Hf2SnO6 in C2 / DFT-PBEsol / mean distance d_avg of the 4 nearest atoms from the Hf site: 1.930 angstrom
HfSiN2O in Cm / DFT-PBE / mean distance d_avg of the 4 nearest atoms from the Hf site: 2.065 angstrom
HfSi₅N₈ in Pm, No. 6 / DFT-PBE / mean distance d_avg of the 4 nearest atoms from the Hf site: 1.985 angstrom
GeHf2N4 in Pm / DFT-PBEsol / mean distance d_avg of the 4 nearest atoms from the Hf site: 2.042 angstrom